{"formula": "InGaF4", "sg": "Cc", "case": "(010) surface", "xc": "r²SCAN", "surface energy γ [J/m²]": 0.43}
{"formula": "ScGe (scandium monogermanide)", "sg": "#63", "case": "(111) surface", "xc": "r²SCAN", "surface energy γ [J/m²]": 1.07}
{"formula": "Cu2Ge2Te3", "sg": "#166", "case": "(01-15) surface", "xc": "r²SCAN", "surface energy γ [J/m²]": 0.20}
{"formula": "Pd2ZnAl", "sg": "#225", "case": "(110) surface", "xc": "r²SCAN", "surface energy γ [J/m²]": 1.35}